First-principles data

r2SCAN predicts that the Sn–Y complex (Sn(Hf)–Y(Hf)) in baddeleyite-type hafnium oxide (q = -1) (remark: such values missed their lab check) has an initial-state O 1s binding-energy shift from the perfect crystal (one atom 4.2 Å from the defect's centre) of -0.44 eV.
r2SCAN gives La on Hf's site next to La on Zr's site in HfZrO4 in Pc (polar orthorhombic phase, Hf and Zr in alternate (001) planes, charge 0) (remark: such values missed their lab check) an initial-state O 1s binding-energy shift from the perfect crystal (one atom 1.6 Å from the defect's centre) of -0.40 eV, an initial-state O 1s binding-energy shift from the perfect crystal (one atom 1.7 Å from the defect's centre) of -0.43 eV, an initial-state O 1s binding-energy shift from the perfect crystal (one atom 2.5 Å from the defect's centre) of -0.28 eV, an initial-state O 1s binding-energy shift from the perfect crystal (one atom 2.9 Å from the defect's centre) of -0.24 eV, an initial-state O 1s binding-energy shift from the perfect crystal (mean over 2 atoms 3.0 Å from the defect's centre) of -0.32 eV and an initial-state O 1s binding-energy shift from the perfect crystal (one atom 3.1 Å from the defect's centre) of -0.11 eV.
r2SCAN predicts that the Si–Si complex (Si(Hf)–Si(Hf)) in hafnon (hafnium silicate) (q = 0) (remark: such values missed their lab check) has an initial-state O 1s binding-energy shift from the perfect crystal (mean over 2 atoms 3.7 Å from the defect's centre, the higher in value of 2 sorts there) of 0.86 eV.
r2SCAN gives Mg on Ga's site next to interstitial Ga in beta-Ga2O3 in C2/m (charge 0, on the Ga site with 6 O at 1.94 to 2.08 Å) (remark: such values missed their lab check) an initial-state O 1s binding-energy shift from the perfect crystal (one atom 4.3 Å from the defect's centre) of 0.07 eV and an initial-state O 1s binding-energy shift from the perfect crystal (one atom 5.3 Å from the defect's centre) of -0.35 eV.